[PBEsol ΔSCF on r2SCAN+rVV10 geometries] hydroxylated α-Al2O3(0001) surface with 15.3 bridging OH groups per nm², N atom (in a molecule with no bond to the surface; bonded to 2 C and W; one of 2 alike) of intact adsorbed W(NtBu)2(NMe2)2, coverage 0.73 per nm² (remark: its lab check passed, but had no case like this): N 1s binding energy (referenced to the vacuum level of the adsorbate-free surface, calibrated to one measured line) = 402.76 eV
[r2SCAN ΔSCF on r2SCAN+rVV10 geometries] Ge(100)-(2×1), with one Cl on each dimer atom, N atom (in C8H24HfN4; bonded to 2 C and Hf; one of 3 alike) of reacted Hf(NMe2)4 (turned into C8H24ClHfN4 (with Cl from the slab, on Ge)), coverage 0.78 per nm² (remark: its lab check passed, but had no case like this; other products may be lower): N 1s binding energy (referenced to the vacuum level of the adsorbate-free surface, calibrated to one measured line) = 402.74 eV
[PBEsol ΔSCF on r2SCAN+rVV10 geometries] uncovered (0001) face of ruthenium, N atom (bonded to O and Co, and to 2 Ru of the surface) of intact adsorbed Co(CO)3(NO), coverage 0.99 per nm² (remark: its lab check passed, but had no case like this; partly dissociated, with a bond stretched by over 18%): binding energy of the N 1s photoemission line (zero at the Fermi level, calibrated using one measured line) = 399.19 eV
[PBEsol ΔSCF on r2SCAN+rVV10 geometries] clean (001) face of TiSi2 in the C54 structure, N atom (in C9H24N3Ti; bonded to 2 C and Ti, and to Ti of the surface) of reacted Ti(NEtMe)4 (split into C9H24N3Ti (on Si and Ti) and C3H8N (on Ti)), coverage 0.64 per nm² (remark: its lab check passed, but had no case like this; the thin slab distorts; the surface is metastable, as it has a lower form; other products may be lower): binding energy of the N 1s photoemission line (zero at the Fermi level, calibrated using one measured line) = 398.45 eV
[r2SCAN ΔSCF on r2SCAN+rVV10 geometries] p(2×1)-O/Mo(110) (0.5 ML, threefold hollow), N atom (in C3H8N; bonded to 2 C, and to 2 Mo of the surface) of reacted Hf(NEtMe)4 (split into C9H24HfN3 (on Mo and O) and C3H8N (on Mo)), coverage 0.55 per nm² (remark: its lab check passed, but had no case like this; other products may be lower): binding energy of the N 1s photoemission line (zero at the Fermi level, calibrated using one measured line) = 398.08 eV
[RPBE ΔSCF on r2SCAN+rVV10 geometries] bare cubic TaN(100), distorted, surface N atom (bonded to 5 Ta, and to Mo of the adsorbate; 0.6 Å below the adsorbate-free surface's top heavy atom) beside intact adsorbed MoOCl4, coverage 0.65 per nm² (remark: its lab check passed, but had no case like this; the thin slab distorts; the surface is metastable, as it has a lower form; partly dissociated, with a bond stretched by over 18%; the slab is probably too thin, so it may be 0.4 eV off; at best metastable, as a reacted form is lower): binding energy of the N 1s photoemission line (zero at the Fermi level, calibrated using one measured line) = 397.94 eV, ΔEB(N 1s) relative to the substrate line = -0.51 eV
[PBEsol ΔSCF on r2SCAN+rVV10 geometries] clean β-Si3N4(0001) surface, surface N atom (bonded to H and 2 Si; 0.3 Å below the adsorbate-free surface's top heavy atom) beside reacted C2H6 (split into C2H5 (on Si) and H (on N)), coverage 0.67 per nm² (remark: its lab check passed, but had no case like this; the surface is metastable, as it has a lower form; other products may be lower): N 1s binding energy (referenced to the vacuum level of the adsorbate-free surface, calibrated to one measured line) = 404.26 eV, ΔEB(N 1s) relative to the substrate line = 1.45 eV
[HSE06 ΔSCF on r2SCAN+rVV10 geometries] OH-terminated amorphous InGaZnO4 (6.9 OH nm⁻²), N atom (in C12H33HfN4; bonded to H, 2 C and Hf) of reacted Hf(NEtMe)4 (turned into C12H33HfN4 (with H from the slab, on Ga and O)), coverage 0.43 per nm² (remark: its lab check passed, but had no case like this; one small patch, and a learned potential made the glass; the surface is metastable, as it has a lower form; other products may be lower): N 1s binding energy (referenced to the vacuum level of the adsorbate-free surface, calibrated to one measured line) = 404.51 eV
[HSE06 ΔSCF on r2SCAN+rVV10 geometries] pristine hexagonal La2O3(0001), N atom (bonded to 2 O and La of the surface) of reacted NF3 (split into NO (with O from the slab, on La and O) and 3 × F (on La)), coverage 0.83 per nm² (remark: its lab check passed, but had no case like this; other products may be lower; a little less sure, as it converged slowly): N 1s binding energy (referenced to the vacuum level of the adsorbate-free surface, calibrated to one measured line) = 407.96 eV
[r2SCAN ΔSCF on r2SCAN+rVV10 geometries] uncovered (111) face of iridium, N atom (in C8H20N2Si; bonded to 2 C and Si, and to Ir of the surface) of reacted SiH2(NEt2)2 (split into C8H20N2Si (on Ir) and 2 × H (on Ir)), coverage 0.63 per nm² (remark: its lab check passed, but had no case like this; other products may be lower): binding energy of the N 1s photoemission line (zero at the Fermi level, calibrated using one measured line) = 398.77 eV
[r2SCAN ΔSCF] TaN(001)/a-HfO2/TaN(001) (+4.8 O/nm²), N atom (bonded to 1 Al at 1.93 Å and 4 Ta at 2.16 to 2.37 Å; bonded to the added Al; 0.3 Å into the electrode from the electrode's outer plane) at Al on Ta's site (in the electrode's outer plane) in a stack (remark: atoms' shifts narrowly missed their lab check; one small model of the interface; the stack has a lower, rebuilt form): N 1s CEBE (zero at EF, scale calibrated to one measured line) = 397.05 eV, N 1s core-level shift relative to the mean binding energy inside the defect-free electrode = -0.97 eV
[r2SCAN ΔSCF on r2SCAN+rVV10 geometries] bare Pt(111), N atom (bonded to 3 H, and to Pt of the surface) of intact adsorbed NH3, coverage 0.94 per nm²: binding energy of the N 1s photoemission line (zero at the Fermi level, calibrated using one measured line) = 400.09 eV
[r2SCAN ΔSCF on r2SCAN+rVV10 geometries] hydroxyl-covered monoclinic HfO2(-111) with OH densities of 2.3 nm⁻² (terminal) and 2.3 nm⁻² (bridging), N atom (in C6H18N3Sn; bonded to 2 C and Sn) of the adsorbed product of the step O-H* + Sn(NMe2)4 → O-Sn(NMe2)3* + HNMe2, coverage 0.76 per nm² (remark: its lab check passed, but had no case like this; the product may have lower forms): N 1s binding energy (referenced to the vacuum level of the adsorbate-free surface, calibrated to one measured line) = 402.93 eV
[HSE06 ΔSCF on r2SCAN+rVV10 geometries] α-cristobalite SiO2(101) with 4.9 single silanols per nm², N atom (in C2H7Cl2HfN2; bonded to H, N and Hf) of the adsorbed product of the step O-HfCl3* + Me2NNH2 → O-HfCl2(NHNMe2)* + HCl (earlier: HfCl4 binds at O-H and loses Cl as HCl), coverage 0.61 per nm² (remark: its lab check passed, but had no case like this; the product may have lower forms): N 1s binding energy (referenced to the vacuum level of the adsorbate-free surface, calibrated to one measured line) = 404.12 eV
[r2SCAN ΔSCF on r2SCAN+rVV10 geometries] TiN(111), with a full layer of NH in the places of the next N, surface N atom (bonded to 3 Ti, and to Al of the adsorbate; 0.1 Å above the adsorbate-free surface's top heavy atom) beside intact adsorbed AlCl3, coverage 1.08 per nm² (remark: its lab check passed, but had no case like this; an idealized termination; a bond of the surface opens): binding energy of the N 1s photoemission line (zero at the Fermi level, calibrated using one measured line) = 396.02 eV, ΔEB(N 1s) relative to the substrate line = -1.20 eV, N 1s initial-state shift vs. the substrate line = -1.36 eV, core-hole screening contribution to the N 1s BE shift relative to the substrate signal = 0.16 eV
[HSE06 ΔSCF on r2SCAN+rVV10 geometries] hydroxylated anatase TiO2(001), with 4.7 terminal OH per nm², N atom (in C6H18N3Zr; bonded to 2 C and Zr) of the adsorbed product of the step O-H* + Zr(NMe2)4 → O-Zr(NMe2)3* + HNMe2, coverage 0.78 per nm² (remark: its lab check passed, but had no case like this; the real surface's full reconstruction is left out; the product may have lower forms): N 1s binding energy (referenced to the vacuum level of the adsorbate-free surface, calibrated to one measured line) = 403.06 eV
[r2SCAN ΔSCF on r2SCAN+rVV10 geometries] bare Cu(111), N atom (in C4H12N2Ti; bonded to 2 C and Ti; one of 2 alike) of the adsorbed product of the step Ti(NMe2)3* → Ti(NMe2)2* + NMe2* (earlier: Ti(NMe2)4 dissociates at its bond to NMe2), coverage 1.14 per nm² (remark: its lab check passed, but had no case like this; the product may have lower forms; the hole is probably overscreened in this small cell): binding energy of the N 1s photoemission line (zero at the Fermi level, calibrated using one measured line) = 398.07 eV
[PBEsol ΔSCF on r2SCAN+rVV10 geometries] bare AlN(10-10), surface N atom (bonded to 3 Al, and to B of the adsorbate; 0.1 Å above the adsorbate-free surface's top heavy atom) beside reacted BF3 (split into BF2 (on Al and N) and F (on Al)), coverage 1.08 per nm² (remark: its lab check passed, but had no case like this; other products may be lower): N 1s binding energy (referenced to the vacuum level of the adsorbate-free surface, calibrated to one measured line) = 402.99 eV, ΔEB(N 1s) relative to the substrate line = 1.63 eV
[r2SCAN ΔSCF on r2SCAN+rVV10 geometries] uncovered (110) face of tungsten, N atom (in C8H24N4Ta; bonded to 2 C and Ta) of the adsorbed product of the step Ta(NMe2)5 → Ta(NMe2)4* + NMe2*, coverage 0.88 per nm² (remark: its lab check passed, but had no case like this; the product may have lower forms; the hole is probably overscreened in this small cell; a charge-transfer final state, so the main line may lie higher): binding energy of the N 1s photoemission line (zero at the Fermi level, calibrated using one measured line) = 398.60 eV
[r2SCAN ΔSCF on r2SCAN+rVV10 geometries] clean InP(110) surface, N atom (in C2H6N; bonded to 2 C, and to In of the surface) of the adsorbed product of the step Ti(NMe2)4 → Ti(NMe2)3* + NMe2*, coverage 0.68 per nm² (remark: its lab check passed, but had no case like this; the product may have lower forms): N 1s binding energy (referenced to the vacuum level of the adsorbate-free surface, calibrated to one measured line) = 401.83 eV
[PBEsol ΔSCF on r2SCAN+rVV10 geometries] hydroxyl-covered monoclinic ZrO2(-111) with a bridging OH density of 4.5 × 10¹⁴ cm⁻², N atom (in C12H29N3Ta; bonded to 2 C and Ta; N-C 1.46 to 1.47 Å, N-Ta 2.02 Å) of the adsorbed product of the step O-H* + Ta(NtBu)(NEt2)3 → O-Ta(NtBu)(NEt2)2* + HNEt2, coverage 0.75 per nm² (remark: its lab check passed, but had no case like this; the product may have lower forms): N 1s binding energy (referenced to the vacuum level of the adsorbate-free surface, calibrated to one measured line) = 402.50 eV
[HSE06 ΔSCF] amorphous HfO2 on amorphous In3GaZn2O8, added N atom (bonded to 1 H at 1.01 Å, 1 Ga at 1.87 Å, 1 Zn at 1.91 Å and 1 Hf at 2.17 Å; 0.6 Å into the amorphous In3GaZn2O8 from the interface) at N on O's site with added H (charge 0; 0.9 Å into the amorphous In3GaZn2O8 from the interface) in a stack (remark: atoms' shifts narrowly missed their lab check; one small model of the interface): N 1s core-level binding energy referenced to the a-In3GaZn2O8 VBM (calibrated against one experimental line) = 394.62 eV
[PBEsol ΔSCF on r2SCAN+rVV10 geometries] OH-terminated amorphous Ta2O5 (4.7 OH nm⁻²), N atom (bonded to 2 C, and to Ta of the surface) of intact adsorbed pyridine, coverage 0.79 per nm² (remark: its lab check passed, but had no case like this; one small patch, and a learned potential made the glass; the surface is metastable, as it has a lower form): N 1s binding energy (referenced to the vacuum level of the adsorbate-free surface, calibrated to one measured line) = 404.44 eV
[r2SCAN ΔSCF on r2SCAN+rVV10 geometries] hydroxylated wurtzite ZnO(10-10) with 3.0 on-top OH, 3.0 μ-OH and 3.0 H2O per square nanometre, N atom (in C6H18HfN3; bonded to 2 C and Hf; one of 3 alike) of the adsorbed product of the step O-H* + Hf(NMe2)4 → O-Hf(NMe2)3* + HNMe2, coverage 0.75 per nm² (remark: its lab check passed, but had no case like this; the product may have lower forms): N 1s binding energy (referenced to the vacuum level of the adsorbate-free surface, calibrated to one measured line) = 401.92 eV